DFT results

[PBEsol ΔSCF on r2SCAN+rVV10 geometries] bare hexagonal La2O3(0001), Si atom (in SiH3; bonded to 3 H, and to O of the surface) of reacted Si2H6 (split into SiH3 (on O) and SiH3 (on La)), coverage 0.83 per nm² (remark: not checked against measurements; other products may be lower; a little less sure, as it converged slowly): BE(Si 2p3/2) − BE(Si 2p3/2, Si bonded to 3 H and Si in Si2H6 gas) = -0.91 eV